| crystal | case | theory | remark | energy of the initial state relative to the neutral dangling bond alone, H2 in the gas and a hole at the valence edge of 4H-SiC [eV] | energy of the transition state relative to the neutral dangling bond alone, H2 in the gas and a hole at the valence edge of 4H-SiC [eV] | energy of the final state relative to the neutral dangling bond alone, H2 in the gas and a hole at the valence edge of 4H-SiC [eV] |
|---|---|---|---|---|---|---|
| Si dangling bond (three C back-bonds) near the nitrided SiO2/4H-SiC(0001) and (000-1) interfaces | 0.7 Å into the 4H-SiC from interface 1, the Si face, (0001), of 4H-SiC against nitrided SiO2, total charge +1, reaction: Si-H + H on an anion → bare Si + H2 | HSE06 | one path at one site in one model; this method missed its lab check | -2.75 | -1.59 | -1.68 |